DFT results

1. the reaction Me-amd* + N2H4* → HMe-amd* + NH2NH* on Ru(10-15), HMe-amd: N,N'-dimethylacetamidine, Me-amd: N,N'-dimethylacetamidinate: harmonic transition-state theory on RPBE//rev-vdW-DF2 base-10 logarithm of the per-site forward rate constant in s⁻¹ at 200 °C and unit coverages -0.7, base-10 logarithm of the per-site forward rate constant in s⁻¹ at 300 °C and unit coverages 1.4, base-10 logarithm of the per-site forward rate constant in s⁻¹ at 400 °C and unit coverages 2.9, log10(k_rev/s⁻¹) at 300 °C, per site at unit coverages 5.4
2. the reaction TiCpCl2* + AlH(CH3)2Cl* → Ti(CH3)CpCl2* + AlH(CH3)Cl* on Al-terminated γ-TiAl(110): harmonic transition-state theory on rev-vdW-DF2 (remark: this method missed its lab check on barriers; a bond is so stretched that an adsorbate may be little more than its pieces; the barrier may be far too high, as the path may not begin at the reactant's lowest pose; only an estimate, as no saddle converged; further bonds break past the saddle) base-10 logarithm of the per-site forward rate constant in s⁻¹ at 200 °C and unit coverages -1.2, base-10 logarithm of the per-site forward rate constant in s⁻¹ at 300 °C and unit coverages 1.1, base-10 logarithm of the per-site forward rate constant in s⁻¹ at 400 °C and unit coverages 2.7
3. the reaction Mo(N(CH3)2)4* → Mo(CH3NCH2)(N(CH3)2)3* + H* on Mo(110) precovered with 4.6 O per nm², 1.75 nm² cell: harmonic transition-state theory on RPBE//rev-vdW-DF2 (remark: may be too fast, as any rise to the separated fragments isn't counted) log₁₀ of the forward rate constant k_f (s⁻¹) at 200 °C 8.1, log₁₀ of the forward rate constant k_f (s⁻¹) at 300 °C 8.9, log₁₀ of the forward rate constant k_f (s⁻¹) at 400 °C 9.5, log10(reaction probability per collision from the gas) at 300 °C, site blocking by the layer ignored -13.6
4. dissociation of Ta(CH3)3Cl2* into Ta(CH3)3Cl* and Cl* on N-terminated ε-TaN(10-11): harmonic transition-state theory on r2SCAN+rVV10//rev-vdW-DF2 (remark: the same calculation in rev-vdW-DF2 missed its lab check on barriers; it probably has a faster way to split) log₁₀ of the forward rate constant k_f (s⁻¹) at 200 °C 10.5, log₁₀ of the forward rate constant k_f (s⁻¹) at 300 °C 10.9, log₁₀ of the forward rate constant k_f (s⁻¹) at 400 °C 11.2, log10(k_rev/s⁻¹) at 300 °C, per site at unit coverages -2.7, log10 of the reactive sticking probability at 300 °C 0.0
5. *Mo(NH2)Cl4 + *H → *Mo(NH2)Cl3 + *HCl over Mo/N-terminated β-phase Mo2N(001): harmonic transition-state theory on optB88-vdW//rev-vdW-DF2 (remark: the same calculation in rev-vdW-DF2 missed its lab check on barriers; only an estimate, as no saddle converged) base-10 logarithm of the per-site forward rate constant in s⁻¹ at 200 °C and unit coverages -4.2, base-10 logarithm of the per-site forward rate constant in s⁻¹ at 300 °C and unit coverages -1.0, base-10 logarithm of the per-site forward rate constant in s⁻¹ at 400 °C and unit coverages 1.2, log10(k_rev/s⁻¹) at 300 °C, per site at unit coverages 8.7
6. reaction (MeCp)* + O* → cyclo[C(CH2)CHCHCHCH]* + OH* on Rh(111): harmonic transition-state theory on RPBE//rev-vdW-DF2 (remark: the barrier may be too low, as DFT didn't follow the whole path) base-10 logarithm of the per-site forward rate constant in s⁻¹ at 200 °C and unit coverages 1.6, base-10 logarithm of the per-site forward rate constant in s⁻¹ at 300 °C and unit coverages 3.6, base-10 logarithm of the per-site forward rate constant in s⁻¹ at 400 °C and unit coverages 4.9, log10(k_rev/s⁻¹) at 300 °C, per site at unit coverages 4.2
7. SiHI* → SiH* + I* on the Si-terminated (10-11) surface of hexagonal MoSi2: harmonic transition-state theory on RPBE//rev-vdW-DF2 (remark: the surface itself rearranges) log₁₀ of the forward rate constant k_f (s⁻¹) at 200 °C 9.8, log₁₀ of the forward rate constant k_f (s⁻¹) at 300 °C 10.3, log₁₀ of the forward rate constant k_f (s⁻¹) at 400 °C 10.6, log10(k_rev/s⁻¹) at 300 °C, per site at unit coverages 5.3
8. reaction of Ir(acac)3* with O* on Ir(111) to give Ir(CH3C(O)CC(CH3)O)(acac)2* and OH*, acac: acetylacetonate: harmonic transition-state theory on r2SCAN+rVV10//rev-vdW-DF2 (remark: the same calculation in rev-vdW-DF2 missed its lab check on barriers; the barrier may be far too high, as the path may not begin at the reactant's lowest pose) base-10 logarithm of the per-site forward rate constant in s⁻¹ at 200 °C and unit coverages -2.2, base-10 logarithm of the per-site forward rate constant in s⁻¹ at 300 °C and unit coverages 0.6, base-10 logarithm of the per-site forward rate constant in s⁻¹ at 400 °C and unit coverages 2.6, log10(k_rev/s⁻¹) at 300 °C, per site at unit coverages -7.0
9. surface reaction CH2CHCHCCH2* → CH2CCHCCH2* + H* on the Si-terminated PtSi(011) surface (axes b < a < c): harmonic transition-state theory on r2SCAN+rVV10//rev-vdW-DF2 (remark: the same calculation in rev-vdW-DF2 missed its lab check on barriers) log₁₀ of the forward rate constant k_f (s⁻¹) at 200 °C -6.0, log₁₀ of the forward rate constant k_f (s⁻¹) at 300 °C -2.7, log₁₀ of the forward rate constant k_f (s⁻¹) at 400 °C -0.4, log10(k_rev/s⁻¹) at 300 °C, per site at unit coverages 1.5, log10 of the reactive sticking probability at 300 °C 0.0
10. the reaction TiI* → Ti* + I* on Si-terminated C54-TiSi2(111): harmonic transition-state theory on r2SCAN+rVV10//rev-vdW-DF2 (remark: the same calculation in rev-vdW-DF2 missed its lab check on barriers) log₁₀ of the forward rate constant k_f (s⁻¹) at 200 °C 3.3, log₁₀ of the forward rate constant k_f (s⁻¹) at 300 °C 4.9, log₁₀ of the forward rate constant k_f (s⁻¹) at 400 °C 6.0, log10(k_rev/s⁻¹) at 300 °C, per site at unit coverages 12.1
11. the reaction C6H6* → CHCHCHCHCHCH* on Cu(111): harmonic transition-state theory on RPBE//rev-vdW-DF2 (remark: the reactant is unbound in this method, so this means little) log₁₀ of the forward rate constant k_f (s⁻¹) at 200 °C -16.7, log₁₀ of the forward rate constant k_f (s⁻¹) at 300 °C -11.8, log₁₀ of the forward rate constant k_f (s⁻¹) at 400 °C -8.4
12. the reaction CHCNH2* → CCNH2* + H* on Co(0001): harmonic transition-state theory on rev-vdW-DF2 (remark: this method missed its lab check on barriers) log₁₀ of the forward rate constant k_f (s⁻¹) at 200 °C 5.2, log₁₀ of the forward rate constant k_f (s⁻¹) at 300 °C 6.7, log₁₀ of the forward rate constant k_f (s⁻¹) at 400 °C 7.8, log10(k_rev/s⁻¹) at 300 °C, per site at unit coverages 7.8, log10 of the reactive sticking probability at 300 °C 0.0
13. CH3N* → CH2N* + H* on Al/Ir-terminated IrAl(110): harmonic transition-state theory on rev-vdW-DF2 (remark: this method missed its lab check on barriers) log₁₀ of the forward rate constant k_f (s⁻¹) at 200 °C 5.2, log₁₀ of the forward rate constant k_f (s⁻¹) at 300 °C 6.6, log₁₀ of the forward rate constant k_f (s⁻¹) at 400 °C 7.5, log10(k_rev/s⁻¹) at 300 °C, per site at unit coverages 3.0
14. the reaction RuO(OH)* + H* → RuO* + H2O* on Ru/Si-terminated CsCl-type RuSi(110): harmonic transition-state theory on rev-vdW-DF2 (remark: this method missed its lab check on barriers; the saddle is only one stage's, and another may be higher; the barrier may be too low, as DFT didn't follow the whole path; DFT didn't follow the whole path) base-10 logarithm of the per-site forward rate constant in s⁻¹ at 200 °C and unit coverages -0.3, base-10 logarithm of the per-site forward rate constant in s⁻¹ at 300 °C and unit coverages 2.2, base-10 logarithm of the per-site forward rate constant in s⁻¹ at 400 °C and unit coverages 3.9, log10(k_rev/s⁻¹) at 300 °C, per site at unit coverages 5.8
15. Si(CH3)3* → Si(CH3)2* + CH3* on Al-terminated θ-CuAl2(001): harmonic transition-state theory on optB88-vdW//rev-vdW-DF2 (remark: the same calculation in rev-vdW-DF2 missed its lab check on barriers) log₁₀ of the forward rate constant k_f (s⁻¹) at 200 °C 2.3, log₁₀ of the forward rate constant k_f (s⁻¹) at 300 °C 4.1, log₁₀ of the forward rate constant k_f (s⁻¹) at 400 °C 5.4, log10(k_rev/s⁻¹) at 300 °C, per site at unit coverages 2.6
16. SiF2CH3(ads) → CH3(ads) + SiF2(ads) on RhSi(011) with Si termination, MnP structure type, axes b < a < c: harmonic transition-state theory on rev-vdW-DF2 (remark: this method missed its lab check on barriers) log₁₀ of the forward rate constant k_f (s⁻¹) at 200 °C 6.2, log₁₀ of the forward rate constant k_f (s⁻¹) at 300 °C 7.3, log₁₀ of the forward rate constant k_f (s⁻¹) at 400 °C 8.1, log10(k_rev/s⁻¹) at 300 °C, per site at unit coverages 2.9